DFT results

formula & functional & remark & log10 of the desorption rate constant in s⁻¹ at 200 °C & log10 of the desorption rate constant in s⁻¹ at 300 °C & log10 of the desorption rate constant in s⁻¹ at 400 °C \\
\hline
RuO$_4$ on the mixed aluminum/ruthenium-terminated RuAl (110) surface & detailed balance with unit sticking on r²SCAN+rVV10//rev-vdW-DF2 & the same calculation in rev-vdW-DF2 missed its lab check on binding energies; the slab's lower magnetic state isn't used & -57.2 & -44.2 & -35.1 \\